Formula	Case	Method	Remark	Result
freestanding (110)-oriented Hf₀.₅Zr₀.₅O₂ thin film 8 cation layers thick, cut from the ferroelectric orthorhombic Pca2_1 phase	polar axis c, Hf and Zr in alternate planes, with 1 × (O replaced by 2 F) on each face per 37 Å² cell	r2SCAN+rVV10	not checked against measurements	out-of-plane distance between metal-ion layers 1 and 2, numbered from each free surface and averaged over the two 1.477 Å; out-of-plane distance between metal-ion layers 2 and 3, numbered from each free surface and averaged over the two 2.117 Å; out-of-plane distance between metal-ion layers 3 and 4, numbered from each free surface and averaged over the two 1.556 Å; out-of-plane distance between metal-ion layers 4 and 5, numbered from each free surface and averaged over the two 2.072 Å
unsupported 6-cation-layer ZrO₂ (100) slab cleaved from the monoclinic P21/c phase	1×2 cell, bare	r2SCAN+rVV10	not checked against measurements	out-of-plane distance between metal-ion layers 1 and 2, numbered from each free surface and averaged over the two 2.214 Å; out-of-plane distance between metal-ion layers 2 and 3, numbered from each free surface and averaged over the two 2.808 Å; out-of-plane distance between metal-ion layers 3 and 4, numbered from each free surface and averaged over the two 2.255 Å
free-standing (110) slab of tetragonal (P42/nmc) HfO₂ with 6 cation layers	indexed on a 3.6 × 3.6 × 5.2 Å cell, with 2 HF taken up on each face per 26 Å² cell	r2SCAN+rVV10	not checked against measurements; it may have no barrier to the lower form; only metastable	out-of-plane distance between metal-ion layers 1 and 2, numbered from each free surface and averaged over the two 2.529 Å; out-of-plane distance between metal-ion layers 2 and 3, numbered from each free surface and averaged over the two 2.516 Å; out-of-plane distance between metal-ion layers 3 and 4, numbered from each free surface and averaged over the two 2.525 Å